Relaxed structures from a DFT study of Ga on Al's site near the interface of amorphous Al2O3 on amorphous In3GaZn2O8

They can include metastable forms and reference structures, such as a clean host or a free molecule. Learned potentials proposed many of the starting structures, and made any amorphous part.

A periodic cell (Al51Ga11In30O158Zn20, charge -1, net moment 1 μB), relaxed in r2SCAN:
270
Lattice="11 0 0 0 11 0 0 0 26.1985" pbc="T T T"
O 7.539 9.477 0.236
O 0.331 10.065 0.199
In 8.218 3.527 0.416
O 5.527 7.164 0.613
In 2.548 3.739 0.653
Zn 6.956 0.246 0.822
Zn 3.598 0.334 0.78
O 9.215 5.191 1.002
O 5.965 3.187 1.148
Ga 5.719 5.274 1.05
In 3.45 7.453 1.107
In 9.391 9.1 1.087
O 1.297 7.728 1.153
O 3.843 5.217 1.415
In 0.088 6.013 1.436
Zn 0.035 2.405 1.637
O 9.164 2.24 1.711
O 3.263 9.667 1.735
O 3.279 2.03 1.91
Zn 1.327 9.715 1.964
O 1.023 3.973 2.267
O 5.847 0.114 2.415
O 9.439 7.487 2.413
O 0.85 0.779 2.568
O 8.846 10.523 2.564
O 6.518 5.629 2.748
Zn 8.452 5.726 2.723
In 5.323 2.116 2.8
O 3.915 7.256 3.166
Zn 4.122 5.189 3.427
Ga 10.31 0.078 3.531
Ga 2.33 1.529 3.476
Zn 8.859 2.724 3.543
O 0.561 6.499 3.617
O 0.235 9.428 3.636
In 4.269 9.442 3.579
O 7.152 1.962 3.945
O 9.432 4.503 4.016
Ga 10.188 7.724 4.129
O 4.705 3.524 4.205
O 6.151 8.911 4.188
In 7.253 10.694 4.151
O 3.553 0.367 4.269
In 0.639 4.421 4.327
Zn 2.301 7.113 4.312
O 10.04 1.506 4.61
In 6.411 6.879 4.588
O 2.644 5.278 4.824
O 1.766 2.568 4.888
O 8.537 7.122 5.019
O 2.942 8.71 5.231
Zn 1.173 9.48 5.385
In 6.308 2.87 5.64
O 8.854 10.157 5.556
O 6.842 4.987 5.691
O 10.848 8.083 5.908
O 6.335 0.476 5.988
Zn 4.299 0.488 6.054
In 8.951 4.987 6.073
In 3.142 3.891 6.203
O 0.101 4.827 6.322
O 5.145 6.925 6.282
In 9.149 1.036 6.478
Zn 1.184 1.571 6.523
O 4.505 2.363 6.616
O 8.135 2.946 6.757
In 8.875 8.408 6.854
O 1.209 10.64 6.874
Zn 0.38 6.554 7.088
In 3.872 8.25 7.145
Zn 5.859 5.478 7.333
O 10.625 1.916 7.545
O 4.283 10.3 7.631
O 2.113 2.839 7.737
O 9.359 6.425 7.668
O 1.773 7.747 7.896
O 7.152 8.735 7.987
In 6.414 10.752 8.014
O 4.168 4.704 8.085
Ga 0.928 9.463 8.232
O 8.342 0.546 8.386
In 3.987 2.533 8.706
O 10.168 9.157 8.811
O 5.934 1.7 8.927
In 7.775 2.763 8.864
O 6.829 4.811 8.928
In 0.373 3.021 9.086
Zn 8.637 5.592 9.266
O 4.35 8.024 9.263
O 9.452 3.846 9.715
Zn 2.283 7.481 9.838
In 6.547 8.147 9.911
O 1.79 9.657 9.866
In 3.926 10.114 9.884
O 3.21 1.089 10.015
In 4.824 5.189 10.06
In 9.252 0.045 10.173
O 6.053 10.192 10.228
O 10.802 1.376 10.438
O 1.799 3.721 10.416
O 8.505 7.196 10.423
Ga 10.163 8.042 10.357
Zn 1.441 0.435 10.68
O 4.622 3.235 10.733
O 0.533 6.893 10.655
Zn 5.959 1.642 10.937
O 7.949 1.661 10.89
O 3.199 6.279 11.081
O 6.018 6.474 11.176
O 9.871 9.5 11.548
Ga 2.983 2.717 11.557
In 9.302 2.901 11.836
In 1.416 5.287 11.873
O 3.727 9.499 12.011
Zn 7.876 6.389 12.15
O 2.091 1.26 12.339
In 4.483 7.449 12.313
O 10.818 4.031 12.52
O 7.996 4.515 12.573
O 5.278 1.182 12.679
O 6.251 8.535 12.708
Zn 5.543 10.309 12.728
O 2.867 4.038 12.854
O 10.033 1.392 13.341
Ga 9.929 8.932 13.317
O 8.709 7.532 13.533
Ga 0.852 1.422 13.64
In 2.462 9.456 13.651
O 0.629 8.354 13.763
O 3.396 7.522 14.025
O 0.956 5.632 14.108
Ga 5.854 1.946 14.219
Al 10.99 4.2 14.247
O 5.567 3.791 14.259
Ga 7.438 4.172 14.269
Zn 3.756 4.428 14.407
O 7.668 2.316 14.47
In 7.14 8.513 14.595
O 1.314 10.922 14.6
O 6.347 10.463 14.679
O 0.965 2.846 14.79
O 9.4 9.894 14.84
Al 0.763 7.082 14.991
In 9.165 1.051 15.241
O 9.558 4.426 15.289
O 7.285 5.692 15.406
O 3.085 9.386 15.737
O 4.036 5.762 15.907
O 10.217 7.245 15.899
Al 3.642 7.636 15.862
O 5.233 1.536 15.971
Al 8.968 5.979 16.027
O 5.618 7.674 15.951
Al 6.155 0.044 16.311
O 3.014 3.524 16.311
O 1.928 6.911 16.274
Al 9.765 8.949 16.333
Al 1.832 10.511 16.284
Al 5.745 5.852 16.42
Al 1.247 2.628 16.561
O 8.08 8.43 16.645
O 10.411 2.036 16.738
Al 2.376 5.201 16.711
O 7.841 0.367 16.813
O 2.091 1.126 16.891
Al 4.541 2.857 16.97
O 0.286 9.72 16.951
O 0.672 4.33 17.051
O 5.721 4.18 17.239
Al 9.776 3.629 17.285
O 5.498 9.837 17.412
Al 6.526 8.267 17.505
O 8.876 5.21 17.629
O 8.033 2.9 17.776
O 3.861 7.749 17.884
O 6.584 6.415 17.988
Al 7.25 4.455 18.129
O 2.586 10.252 18.242
Al 7.909 1.254 18.338
Al 4.082 9.403 18.356
O 4.196 2.045 18.477
O 2.549 5.311 18.467
Al 2.539 1.134 18.726
Al 0.824 9.634 18.687
O 1.429 2.586 18.779
Al 2.689 6.975 18.954
O 10.194 3.519 19.134
Al 1.081 4.39 19.065
O 6.459 0.638 19.167
O 1.31 8.018 19.178
O 6.809 8.565 19.26
O 10.13 9.119 19.28
O 9.305 0.913 19.374
O 0.03 5.786 19.443
O 0.77 0.233 19.549
Al 10.864 1.88 19.498
Al 7.185 6.831 19.707
O 7.463 4.751 19.883
Al 9.414 5.057 19.902
Al 10.635 7.462 19.914
Al 5.06 1.573 19.983
O 8.897 6.83 20.038
O 4.51 9.388 20.148
Al 6.354 10.025 20.29
Al 9.449 10.383 20.267
O 3.321 0.91 20.421
O 3.401 6.812 20.561
O 1.804 4.334 20.897
O 5.901 6.421 20.881
O 5.889 2.859 20.981
O 7.942 10.242 21.077
O 0.41 1.933 21.251
Al 6.109 4.661 21.321
Al 4.796 7.795 21.309
O 5.542 0.392 21.386
Al 0.926 0.223 21.456
O 2.042 9.846 21.541
Al 3.762 10.505 21.49
O 9.807 4.657 21.602
Al 2.908 5.517 21.64
O 0.11 7.461 21.629
O 10.384 10.435 21.739
O 6.136 8.811 21.979
Al 1.331 3.12 22.084
O 4.327 4.596 22.202
Al 6.484 1.697 22.316
Al 1.663 8.179 22.391
Al 0.067 5.776 22.507
O 3.586 8.301 22.591
O 8.145 2.309 22.69
Al 7.518 9.601 22.664
O 7.149 4.872 22.83
O 1.845 6.322 22.799
O 2.725 2.438 23.004
Al 8.796 4.127 22.965
O 0.589 4.062 23.331
O 3.947 10.934 23.297
O 0.987 0.445 23.426
Al 10.413 10.018 23.433
Al 4.108 3.421 23.513
O 8.94 8.918 23.473
O 6.982 0.1 23.564
O 5.553 2.407 23.688
O 9.758 5.899 23.743
Al 2.619 0.884 23.883
O 0.709 8.827 23.86
O 4.952 6.438 24.07
Al 6.501 5.768 24.235
Al 4.093 7.908 24.219
Al 8.535 1.547 24.27
Al 9.192 7.39 24.414
Al 5.373 10.803 24.356
O 9.803 0.339 24.569
O 9.308 3.372 24.599
O 7.498 7.125 24.839
O 5.332 9.1 24.824
Al 0.039 3.849 24.972
O 3.969 3.393 25.295
O 2.764 8.037 25.346
Al 0.504 0.607 25.369
O 2.323 0.625 25.559
Al 5.649 2.586 25.593
O 6.547 4.61 25.573
Al 0.971 8.407 25.625
O 7.431 1.792 25.651
O 5.154 0.769 25.828
O 10.216 7.772 25.788
Al 6.501 8.22 25.835
O 0.421 2.329 25.864
O 0.989 4.955 25.966

A periodic cell (Al51Ga11In30O158Zn20), relaxed in r2SCAN:
270
Lattice="11 0 0 0 11 0 0 0 26.1985" pbc="T T T"
O 7.538 9.478 0.246
O 0.32 10.072 0.207
In 8.22 3.52 0.413
O 5.525 7.168 0.624
In 2.543 3.744 0.666
Zn 6.958 0.245 0.832
Zn 3.591 0.335 0.786
O 9.224 5.18 1.002
Ga 5.72 5.278 1.058
In 3.449 7.455 1.106
In 9.39 9.106 1.095
O 5.969 3.189 1.163
O 1.302 7.735 1.154
O 3.844 5.22 1.421
In 0.087 6.023 1.436
Zn 0.034 2.396 1.649
O 9.163 2.231 1.705
O 3.267 9.67 1.738
O 3.288 2.033 1.911
Zn 1.331 9.725 1.959
O 1.028 3.959 2.274
O 5.851 0.107 2.425
O 9.45 7.48 2.405
O 0.859 0.769 2.574
O 8.851 10.527 2.563
Zn 8.459 5.721 2.719
In 5.321 2.112 2.808
O 6.526 5.64 2.753
O 3.932 7.261 3.16
Zn 4.134 5.2 3.428
Ga 10.311 0.068 3.546
Ga 2.338 1.527 3.469
Zn 8.867 2.736 3.53
O 0.581 6.496 3.607
O 0.242 9.422 3.623
In 4.292 9.451 3.563
O 7.161 1.971 3.929
O 9.448 4.509 4.013
Ga 10.204 7.718 4.117
In 7.269 10.696 4.144
O 4.72 3.537 4.207
O 6.163 8.917 4.199
O 3.586 0.386 4.256
In 0.658 4.421 4.325
Zn 2.319 7.117 4.302
O 10.057 1.525 4.587
In 6.434 6.888 4.587
O 2.66 5.285 4.827
O 1.789 2.573 4.875
O 8.556 7.132 5.005
O 2.962 8.726 5.202
Zn 1.189 9.477 5.363
O 8.905 10.17 5.514
In 6.336 2.886 5.624
O 6.87 5 5.68
O 10.875 8.077 5.885
Zn 4.332 0.503 6.039
O 6.372 0.482 5.969
In 8.977 4.991 6.069
In 3.175 3.885 6.187
O 0.127 4.829 6.313
O 5.134 6.903 6.251
In 9.177 1.048 6.453
Zn 1.211 1.569 6.502
O 4.55 2.372 6.607
O 8.155 2.951 6.734
In 8.922 8.418 6.835
O 1.236 10.645 6.842
Zn 0.411 6.556 7.077
In 3.904 8.271 7.108
Zn 5.87 5.475 7.317
O 10.649 1.95 7.497
O 9.389 6.427 7.643
O 4.315 10.312 7.599
O 2.153 2.817 7.704
O 1.817 7.755 7.841
O 7.162 8.715 7.9
In 6.447 10.746 7.984
O 4.195 4.697 8.082
Ga 0.977 9.464 8.201
O 8.377 0.53 8.343
In 4.013 2.531 8.699
O 10.212 9.154 8.739
In 7.792 2.763 8.838
O 5.962 1.69 8.912
O 6.863 4.805 8.89
In 0.408 3.017 9.061
Zn 8.674 5.586 9.247
O 4.374 8.044 9.211
O 9.48 3.839 9.656
Zn 2.346 7.506 9.79
In 6.58 8.124 9.83
O 1.853 9.643 9.827
In 4 10.116 9.889
O 3.263 1.074 10.002
In 9.298 0.073 10.128
In 4.867 5.155 10.061
O 6.137 10.164 10.155
O 1.897 3.723 10.322
O 8.539 7.221 10.345
Ga 10.198 8.057 10.305
O 10.877 1.356 10.357
O 0.569 6.894 10.534
Zn 1.492 0.411 10.644
O 4.663 3.208 10.738
O 7.988 1.66 10.829
Zn 5.992 1.597 10.926
O 3.252 6.298 11.047
O 6.042 6.495 11.086
Ga 3 2.71 11.534
O 9.93 9.546 11.456
In 9.271 2.94 11.809
In 1.465 5.308 11.752
O 3.839 9.534 11.995
Zn 7.922 6.436 12.103
O 2.108 1.245 12.313
O 10.922 3.964 12.337
In 4.522 7.463 12.3
O 7.986 4.535 12.435
O 5.43 1.115 12.689
O 6.318 8.418 12.736
O 2.852 4.033 12.819
Zn 5.707 10.238 12.855
O 10.006 1.366 13.26
Ga 9.985 9.025 13.252
O 8.85 7.592 13.384
Ga 0.823 1.43 13.581
O 0.717 8.472 13.635
In 2.555 9.591 13.624
O 0.979 5.71 13.93
Al 0.041 4.242 14.044
O 3.404 7.613 14.001
O 5.605 3.861 14.13
Ga 5.905 2.071 14.165
Ga 7.593 4.347 14.234
Zn 3.835 4.527 14.286
O 7.707 2.433 14.494
In 7.23 8.182 14.63
O 1.341 10.987 14.591
O 0.902 2.865 14.715
O 6.483 10.277 14.681
Al 0.899 7.182 14.818
O 9.519 9.915 14.825
O 9.534 4.582 14.887
O 7.077 5.885 15.116
In 9.101 1.018 15.159
O 3.113 9.481 15.735
O 4.022 5.784 15.824
Al 3.67 7.715 15.842
O 5.213 1.526 15.879
O 10.39 7.235 15.885
O 5.577 7.723 16.02
Al 6.141 0.005 16.209
O 1.977 6.995 16.183
O 2.925 3.551 16.339
Al 10.01 5.553 16.28
Al 5.75 5.877 16.297
Al 9.808 8.91 16.293
Al 1.808 10.569 16.282
Al 1.137 2.749 16.488
Al 2.386 5.28 16.624
O 10.296 2.134 16.707
O 0.578 4.622 16.704
O 8.121 8.524 16.667
O 7.787 0.416 16.788
O 1.922 1.202 16.922
Al 4.493 2.851 16.903
O 0.291 9.736 16.963
O 5.674 4.201 17.132
O 5.509 9.873 17.407
O 8.864 4.952 17.488
Al 6.566 8.302 17.49
Al 9.379 3.256 17.64
O 3.844 7.794 17.893
O 7.72 2.796 18.008
O 6.631 6.376 17.953
Al 7.131 4.515 18.109
O 2.578 10.304 18.235
Al 4.086 9.454 18.333
Al 7.77 1.102 18.396
O 4.155 2.057 18.445
O 2.512 5.353 18.413
Al 2.471 1.186 18.704
Al 0.821 9.642 18.688
O 1.313 2.71 18.768
Al 2.708 7.007 18.949
O 6.353 0.536 19.23
Al 1.23 4.443 19.248
O 1.289 7.992 19.155
O 9.264 0.844 19.346
O 9.975 3.401 19.295
O 6.785 8.544 19.269
O 10.152 9.101 19.323
O 10.996 5.69 19.43
O 0.771 0.274 19.554
Al 10.821 1.861 19.582
Al 7.175 6.815 19.687
O 7.434 4.784 19.88
Al 10.642 7.427 19.904
Al 5.005 1.576 19.98
Al 9.372 5.013 19.987
O 8.907 6.798 19.993
O 4.478 9.397 20.159
Al 6.311 9.99 20.333
Al 9.422 10.341 20.286
O 3.277 0.95 20.421
O 3.38 6.797 20.567
O 5.883 6.43 20.882
O 5.859 2.867 20.971
O 1.864 4.338 20.966
O 7.916 10.23 21.097
O 0.422 1.946 21.292
Al 6.093 4.672 21.329
Al 4.775 7.806 21.299
O 5.49 0.407 21.435
Al 0.923 0.224 21.48
O 2.03 9.844 21.541
Al 3.741 10.535 21.492
O 0.125 7.416 21.618
O 9.799 4.666 21.669
Al 2.936 5.557 21.728
O 10.37 10.451 21.749
O 6.111 8.821 21.987
Al 1.349 3.113 22.146
O 4.338 4.602 22.247
Al 6.449 1.713 22.308
Al 1.656 8.179 22.404
Al 0.064 5.78 22.576
O 3.57 8.278 22.594
O 8.119 2.299 22.693
Al 7.502 9.592 22.686
O 7.139 4.873 22.838
O 1.84 6.331 22.86
O 2.737 2.431 23.039
Al 8.763 4.09 22.992
O 3.92 10.911 23.321
O 0.981 0.445 23.439
O 0.601 4.071 23.365
Al 10.4 10.018 23.443
Al 4.114 3.42 23.548
O 8.934 8.91 23.477
O 6.99 0.097 23.592
O 5.55 2.401 23.707
O 9.776 5.907 23.809
Al 2.611 0.874 23.913
O 0.693 8.825 23.86
O 4.941 6.44 24.093
Al 6.492 5.771 24.249
Al 4.089 7.917 24.225
Al 8.48 1.493 24.266
Al 9.185 7.397 24.444
Al 5.364 10.807 24.363
O 9.788 0.332 24.575
O 9.293 3.362 24.606
O 7.489 7.129 24.848
O 5.337 9.102 24.824
Al 0.015 3.863 24.997
O 3.972 3.393 25.323
Al 0.483 0.617 25.383
O 2.762 8.062 25.351
O 2.301 0.632 25.584
Al 5.643 2.579 25.618
O 6.548 4.614 25.585
Al 0.969 8.417 25.631
O 7.417 1.783 25.668
O 5.141 0.766 25.838
O 10.213 7.786 25.808
Al 6.496 8.224 25.846
O 0.406 2.338 25.875
O 0.989 4.961 25.982

A periodic cell (Al51Ga11In30O158Zn20), relaxed in r2SCAN:
270
Lattice="11 0 0 0 11 0 0 0 26.1985" pbc="T T T"
O 7.538 9.475 0.24
O 0.33 10.067 0.202
In 8.239 3.521 0.391
In 2.553 3.744 0.638
O 5.542 7.165 0.623
Zn 6.934 0.239 0.804
Zn 3.595 0.335 0.765
O 9.22 5.184 1.01
Ga 5.729 5.273 1.045
O 5.971 3.192 1.146
In 3.463 7.453 1.097
In 9.393 9.105 1.075
O 1.31 7.731 1.152
O 3.851 5.216 1.413
In 0.087 6.026 1.415
Zn 0.045 2.415 1.62
O 9.176 2.239 1.705
O 3.27 9.672 1.732
O 3.29 2.031 1.906
Zn 1.334 9.714 1.952
O 1.035 3.974 2.264
O 5.851 0.109 2.424
O 9.443 7.491 2.407
O 0.86 0.786 2.56
O 8.854 10.517 2.569
Zn 8.455 5.727 2.718
In 5.332 2.118 2.789
O 6.521 5.631 2.756
O 3.93 7.259 3.16
Zn 4.125 5.184 3.415
Ga 10.325 0.088 3.51
Ga 2.339 1.535 3.465
Zn 8.867 2.727 3.529
O 0.567 6.506 3.612
O 0.245 9.435 3.63
In 4.281 9.45 3.564
O 7.16 1.966 3.937
O 9.438 4.503 4.014
Ga 10.193 7.731 4.118
In 7.265 10.695 4.143
O 4.709 3.52 4.203
O 6.151 8.919 4.208
O 3.549 0.367 4.268
In 0.646 4.429 4.313
Zn 2.31 7.116 4.288
O 10.042 1.502 4.604
In 6.414 6.882 4.576
O 2.655 5.283 4.82
O 1.771 2.572 4.879
O 8.54 7.125 5.011
O 2.948 8.71 5.219
Zn 1.181 9.483 5.373
In 6.316 2.871 5.629
O 8.849 10.156 5.564
O 6.851 4.988 5.683
O 10.848 8.091 5.899
Zn 4.309 0.493 6.041
O 6.345 0.485 5.979
In 8.959 4.989 6.063
In 3.149 3.884 6.186
O 0.109 4.834 6.309
O 5.149 6.918 6.269
In 9.157 1.037 6.47
Zn 1.183 1.579 6.512
O 4.516 2.366 6.61
O 8.138 2.946 6.749
In 8.878 8.405 6.844
O 1.206 10.647 6.86
Zn 0.388 6.56 7.067
In 3.882 8.251 7.122
Zn 5.864 5.471 7.321
O 10.626 1.938 7.53
O 4.295 10.295 7.606
O 2.121 2.839 7.724
O 9.364 6.424 7.656
O 1.782 7.753 7.872
O 7.157 8.727 7.973
In 6.425 10.749 7.996
O 4.173 4.706 8.073
Ga 0.935 9.467 8.215
O 8.353 0.538 8.374
In 3.993 2.533 8.696
O 10.175 9.158 8.789
O 5.946 1.702 8.912
In 7.782 2.763 8.854
O 6.834 4.812 8.914
In 0.383 3.019 9.084
O 4.36 8.024 9.234
Zn 8.643 5.588 9.256
O 9.455 3.843 9.698
Zn 2.281 7.492 9.818
O 1.8 9.649 9.845
In 6.551 8.149 9.899
In 3.941 10.104 9.866
O 3.234 1.07 9.983
In 4.819 5.188 10.049
In 9.274 0.056 10.154
O 6.066 10.192 10.188
Ga 10.159 8.047 10.337
O 10.834 1.36 10.406
O 1.817 3.736 10.394
O 8.502 7.202 10.397
O 0.526 6.894 10.617
Zn 1.477 0.438 10.666
O 4.625 3.234 10.715
Zn 5.962 1.618 10.917
O 7.961 1.655 10.868
O 3.199 6.294 11.054
O 6.014 6.481 11.145
O 9.858 9.509 11.517
Ga 2.991 2.749 11.56
In 9.284 2.903 11.841
In 1.415 5.304 11.855
O 3.732 9.506 11.992
Zn 7.879 6.399 12.133
O 2.106 1.286 12.318
In 4.484 7.452 12.3
O 10.834 4.011 12.477
O 7.992 4.526 12.539
O 5.289 1.187 12.661
O 6.252 8.538 12.682
O 2.886 4.078 12.838
Zn 5.53 10.311 12.759
O 10.038 1.385 13.311
Ga 9.927 8.957 13.297
O 8.711 7.554 13.495
Ga 0.856 1.434 13.618
In 2.466 9.462 13.638
O 0.629 8.372 13.725
O 0.928 5.657 14.044
O 3.397 7.526 14.005
Ga 5.861 1.978 14.193
O 5.587 3.819 14.231
Al 10.984 4.212 14.206
Ga 7.472 4.192 14.257
O 7.681 2.325 14.421
Zn 3.773 4.448 14.401
In 7.138 8.501 14.583
O 1.324 10.937 14.576
O 6.341 10.449 14.665
O 0.965 2.865 14.759
O 9.403 9.908 14.82
Al 0.756 7.095 14.955
In 9.163 1.06 15.22
O 9.53 4.45 15.206
O 7.285 5.728 15.375
O 3.08 9.39 15.716
O 5.238 1.55 15.937
O 4.04 5.773 15.899
O 10.213 7.258 15.866
Al 3.64 7.642 15.851
O 5.615 7.687 15.94
Al 8.972 5.984 15.998
O 1.921 6.907 16.234
Al 6.149 0.051 16.29
O 3.015 3.535 16.288
Al 9.765 8.96 16.316
Al 1.833 10.522 16.268
Al 5.751 5.864 16.406
Al 1.243 2.64 16.53
O 8.079 8.447 16.627
O 10.406 2.05 16.704
Al 2.372 5.208 16.699
O 7.835 0.382 16.79
O 2.086 1.14 16.872
Al 4.545 2.867 16.948
O 0.287 9.729 16.932
O 0.662 4.335 17.029
O 5.731 4.187 17.213
Al 9.777 3.622 17.302
O 5.496 9.848 17.399
Al 6.53 8.28 17.493
O 8.878 5.205 17.59
O 8.037 2.902 17.773
O 3.852 7.758 17.867
O 6.591 6.424 17.973
Al 7.255 4.461 18.115
O 2.586 10.262 18.219
Al 7.91 1.252 18.326
Al 4.082 9.412 18.346
O 4.202 2.051 18.454
O 2.544 5.318 18.452
Al 2.542 1.144 18.707
Al 0.824 9.639 18.671
O 1.428 2.592 18.771
Al 2.692 6.981 18.947
O 10.194 3.52 19.135
Al 1.086 4.393 19.064
O 6.462 0.641 19.158
O 1.312 8.023 19.165
O 6.811 8.572 19.248
O 10.132 9.12 19.264
O 9.31 0.912 19.358
O 0.03 5.786 19.439
O 0.774 0.233 19.541
Al 10.869 1.88 19.498
Al 7.19 6.838 19.694
O 7.47 4.759 19.869
Al 9.417 5.06 19.912
Al 10.64 7.466 19.905
Al 5.063 1.581 19.964
O 8.902 6.834 20.03
O 4.513 9.394 20.139
Al 6.36 10.033 20.28
Al 9.453 10.383 20.255
O 3.331 0.917 20.4
O 3.406 6.815 20.55
O 1.813 4.335 20.889
O 5.907 6.429 20.873
O 5.888 2.87 20.966
O 7.947 10.245 21.069
O 0.416 1.932 21.248
Al 6.112 4.671 21.312
Al 4.799 7.802 21.298
Al 0.929 0.22 21.445
O 5.547 0.402 21.38
O 2.054 9.853 21.54
Al 3.77 10.518 21.476
O 9.81 4.657 21.605
Al 2.914 5.522 21.634
O 0.118 7.463 21.621
O 10.389 10.431 21.729
O 6.137 8.821 21.975
Al 1.342 3.12 22.076
O 4.333 4.604 22.203
Al 6.481 1.713 22.297
Al 1.671 8.179 22.383
Al 0.075 5.778 22.505
O 3.592 8.292 22.586
O 8.144 2.305 22.682
Al 7.528 9.599 22.654
O 7.154 4.871 22.824
O 1.851 6.323 22.795
O 2.732 2.433 22.997
Al 8.796 4.111 22.959
O 0.603 4.062 23.323
O 3.954 10.934 23.29
O 0.984 0.442 23.425
Al 10.421 10.016 23.424
Al 4.111 3.421 23.506
O 8.948 8.916 23.468
O 7.002 0.101 23.57
O 5.557 2.407 23.683
O 9.779 5.899 23.751
Al 2.62 0.877 23.873
O 0.714 8.825 23.857
O 4.961 6.438 24.091
Al 6.512 5.766 24.231
Al 4.099 7.908 24.212
Al 8.508 1.507 24.252
Al 5.381 10.803 24.346
Al 9.204 7.389 24.41
O 9.802 0.33 24.567
O 9.312 3.369 24.593
O 7.51 7.121 24.839
O 5.339 9.101 24.821
Al 0.042 3.852 24.957
O 3.975 3.393 25.292
O 2.773 8.042 25.346
Al 0.503 0.609 25.357
O 2.323 0.62 25.551
O 7.431 1.789 25.65
Al 5.655 2.589 25.587
O 6.56 4.608 25.573
Al 0.98 8.409 25.619
O 5.16 0.767 25.826
O 10.225 7.768 25.794
Al 6.506 8.215 25.827
O 0.432 2.334 25.856
O 0.991 4.956 25.962
